Simulation summary

Task: estimate the PBEsol on r²SCAN geometries result for Mg substituting for Ru in amorphous Ru70Ta30 (mean over sites) (remark: the same calculation in r2SCAN missed its lab check; a learned potential made the glass; only 1 site gave a value; sites were chosen for an easy hop of the host's atom).
Answer: vacancy-hop activation energy relative to Ru self-diffusion (migration barrier difference minus binding energy) -0.84 eV

Task: estimate the rev-vdW-DF2 result for the band of the symmetric Ru-C stretch of CH bonded to two C and Ru (one mode per cell) at the reacting site after the step RuCp2 → Ru(C5H5)* + C5H5* on Ir(111) with a (2×2) O adlayer at quarter-monolayer coverage in fcc hollows (1.0 nm² cell) (remark: such values missed their lab check in r2SCAN+rVV10; the product may have lower forms).
Answer: band position (harmonic approximation) 337 cm-1

Task: estimate the HSE06-D3(BJ)//r²SCAN+rVV10 result for the etch step (*Si)CH3 → *SiH + CH2(g) (CH2 leaving; once the site has reacted with 2 H2) on H-terminated 4H-SiC(000-1) (one H per surface C atom) (0.98 nm² cell) (remark: may include the relief of strain in an etched pit; on the hexagonally stacked one of this polytype's two terraces).
Answer: calculated band gap Eg of the thin slab after reaction (surface states included, any gas-phase product removed) 3.41 eV, highest occupied energy level of the slab relative to vacuum after the reaction step and removal of any gaseous product -4.64 eV and lowest unoccupied orbital energy ε_LUMO of the slab relative to E_vac (post-step, any volatile product removed) -1.22 eV

Task: estimate the rev-vdW-DF2 on r²SCAN+rVV10 geometries result for one Kr atom in glassy GeS2 (at one cell's lowest site, centred 3.7 Å from the nearest atom of the undisturbed glass, closest contact Kr to S 3.71 Å) (remark: not checked against measurements; a learned potential made the glass).
Answer: gas insertion energy E_ins (w.r.t. the free gas, negative for binding) -0.34 eV

Q: What does r²SCAN+rVV10//rev-vdW-DF2 give for the reaction Hf(HF)NF2* → HfNF2* + HF* on Hf/N-terminated HfN(100) (remark: the same calculation in rev-vdW-DF2 missed its lab check; a reactant or product has no intact minimum)?
A: The Ea from the adsorbed reactant is 0.49 eV.

Task: estimate the rev-vdW-DF2 result for the band of the antisymmetric Hf-Cl stretch of Cl bonded to Hf (mixed with the antisymmetric In-O stretch of OH bonded to three In; the lower in wavenumber of 2 such; one mode per cell) at the reacting site after the step O-H* + HfCl4 → O-HfCl3* + HCl on hydroxylated bixbyite In2O3(111), with 3.4 bridging OH per nm² (1.8 nm² cell) (remark: not checked against measurements; noisy force constants; the product may have lower forms; less sure, as it couples to atoms that were held).
Answer: infrared intensity I⊥ (per cell, field perpendicular to the surface plane) 1.0 km/mol

Q: What does ωB97M-V/SMD//B3LYP-D4 give for the HF-assisted oxidation by H2O2 in water of the Si-Ge bond in a SiH(OH)2-GeH3 cluster representing SiGe (3 further explicit waters, etchant at 1 mol/L, its parts already together, multistep oxidation) (remark: this method missed its lab check; the change with temperature is unreliable; ωB97M-V's barriers for Ge and SiGe are far above those from measured etch rates)?
A: The ΔG‡ at 80 °C (maximum rise in G from the reactants or any prior minimum) is 94.5 kJ/mol and the decadic logarithm of the Eyring–Polanyi rate per bond in s⁻¹ at 80 °C with the pre-formed etchant complex at 1 mol dm⁻³ is -1.1.

Q: What does r²SCAN+rVV10 give for hexafluorobutadiene adsorbed on chlorinated monoclinic HfO2(-111), with 2.3 terminal Cl and 6.9 bridging Cl per nm² (coverage 0.76 per nm², intact)?
A: The Bader net charge on the adsorbed molecule or its fragments is -0.02 e and the vacuum-level change caused by the adsorbate is -0.13 eV.

Q: What does G0W0@ωB97X-D3(BJ)//ωB97X-D3(BJ) give for gaseous TeO2Br (name: bromodioxotellurium) (remark: not checked against measurements)?
A: The electron binding energy of occupied level 1, numbered downward from the highest with degenerate levels taken together is 11.0 eV, the electron binding energy of occupied level 2, numbered downward from the highest with degenerate levels taken together is 11.0 eV, the electron binding energy of occupied level 3, numbered downward from the highest with degenerate levels taken together is 11.4 eV, the electron binding energy of occupied level 4, numbered downward from the highest with degenerate levels taken together is 11.6 eV, the electron binding energy of occupied level 5, numbered downward from the highest with degenerate levels taken together is 11.8 eV and the electron binding energy of occupied level 6, numbered downward from the highest with degenerate levels taken together is 12.0 eV.

Task: estimate the PBE0-D3(BJ)//ωB97X-D3(BJ) result for the gas-phase dissociative ionization e⁻ + VH(OEt)3 → VH(OEt)2⁺ + OEt + 2 e⁻ (remark: not checked against measurements; a structure keeps a stray imaginary mode).
Answer: minimum energy thermochemically required for the reaction at 0 K 10.48 eV

Q: What does optB88-vdW//rev-vdW-DF2 give for the reaction ZrCpCl3(g) + 2 SiH3CH3(g) → ZrSi2(s) + CpH(g) + 2 CH4(g) + 3 HCl(g) (remark: this method missed its lab check, putting depositions too far uphill)?
A: The ZPE-uncorrected reaction energy (electronic energies only) is 3.22 eV, the reaction free energy at 200 °C with each gas at 1 bar is 1.70 eV, the reaction free energy at 300 °C with each gas at 1 bar is 1.37 eV and the reaction free energy at 400 °C with each gas at 1 bar is 1.04 eV.

Task: estimate the optB88-vdW//rev-vdW-DF2 result for CH3CC* → CH2CC* + H* on Al/Cu-terminated η2-CuAl(001) (axes b < c < a) (remark: not checked against measurements).
Answer: ΔrE for separately adsorbed species 0.03 eV